DFT results

crystal & system & method & remark & segregation energy, E_seg, with respect to the most stable bulk site in Ir (negative for attraction) [eV] \\
\hline
Re diffusing along the Ir(111)/TiN(111) CSL interface (Ti termination) & 16:13 heterointerface supercell, azimuthal angle 13.9°, misfit strain of 0.8% and 0.8% accommodated in TiN & RPBE & the same calculation in r2SCAN missed its lab check; an idealized interface; metastable, as the host can rebuild around the defect; not relaxed in its magnetic state & 0.16 \\
O diffusion along the coincidence interface of Ir(111) with Ta-terminated WC-type TaN(0001) & matched at 16:13 surface cells, rotated by 13.9°, TaN strained by 2.7% and 2.7% & RPBE & the same calculation in r2SCAN missed its lab check; an idealized interface & -4.26 \\
Th diffusion along the coincidence interface of Ir(111) with N-terminated wurtzite AlN(000-1) & 4:3 heterointerface supercell, azimuthal angle 30°, misfit strain of 1% and 1% accommodated in AlN & RPBE & the same calculation in r2SCAN missed its lab check; an idealized interface & -4.15 \\
P GB diffusion in fcc Ir (along the Σ7 (321)[-111] symmetric tilt GB) & - & GGA-PBEsol & the same calculation in r2SCAN missed its lab check & -1.94 \\
interfacial diffusion of O at the Ir(111)/α-Al2O3(0001) coincidence interface with Al termination & 3:1 heterointerface supercell, azimuthal angle 30°, misfit strain of -1.1% and -1.1% accommodated in Al2O3 & GGA-PBEsol & the same calculation in r2SCAN missed its lab check; an idealized interface; the cell's two interfaces act on each other across the thin layer & -1.86 \\